{"formula": "Zn5Pt6Zr(010) surface", "sg": "Cmmm, no. 65", "case": "6.0 Å thick layer", "xc": "DFT-HSE06", "vacuum work function [eV]": 4.62}
{"formula": "SnCd2Br6", "sg": "C2/m, no. 12", "xc": "HISS+SOC", "electron band mass [m0]": 0.58}
{"formula": "In5Ir(100) surface", "sg": "I4/mcm, no. 140", "case": "7.1 Å thick layer", "xc": "DFT-PBEsol", "vacuum work function [eV]": 4.06}
{"formula": "PdPt3Y2Ge4", "sg": "C222, no. 21", "case": "Ni-for-Pt substitution (4-fold site), substitution level 1/9", "xc": "DFT-r2SCAN", "N(E) within ~0.4 eV of EF [states/eV per atom]": 0.447}
{"formula": "Ni3Mo", "sg": "P63/mmc, no. 194", "case": "Re-for-Mo substitution, substitution level 1/6", "xc": "DFT-r2SCAN", "N(E) within ~0.4 eV of EF [states/eV per atom]": 1.054}
{"formula": "Cd9Se3Te5S", "sg": "P3, no. 143", "case": "far configuration", "xc": "B1WC", "remark": "doubtful: it includes the strain energy of another functional's geometry", "pair binding energy (negative = bound) [eV]": -0.032}
{"formula": "Au6Pd3Mn2", "sg": "C2/m, no. 12", "xc": "DFT-PBEsol", "unit-cell parameter a [Å]": 8.969, "length of lattice vector b [Å]": 3.970, "unit cell dimension c [Å]": 10.21, "mass density [g cm⁻³]": 15.27, "mean nearest-neighbour distance [Å]": 2.789, "β (conventional cell) [degrees]": 105.4}
{"formula": "Cu2ZnGeTe4", "sg": "I-42m", "case": "Pb substituting for Ge, 1 in 4", "xc": "r2SCAN+rVV10", "energy of substitution [eV]": 0.09}
{"formula": "Zr3NO", "sg": "R-3, no. 148", "case": "neutral Zr interstitial, 30 atoms per supercell", "xc": "DFT-PBEsol", "N(E) within ~0.4 eV of EF [states/eV per atom]": 0.446}
{"formula": "HgTe", "sg": "F-43m", "xc": "mBJ", "optical reflectivity at a wavelength of 589 nm [%]": 38.87, "RI at 589 nm": 3.631, "k at 589 nm": 1.521, "RI at 193 nm": 1.682, "k at 193 nm": 2.344, "expt.": "refractive index 3.7"}
{"formula": "CrS2", "sg": "R3m", "case": "sheet, 3 layers", "xc": "DFT (LDA)", "reciprocal of the direction-averaged inverse hole effective mass [m0]": 2.045}
{"formula": "Zr2Hf3C2N3", "sg": "C2/m, no. 12", "case": "Ti-for-Zr substitution, substitution level 1/6", "xc": "DFT-PBEsol", "N(E) within ~0.4 eV of EF [states/eV per atom]": 0.234}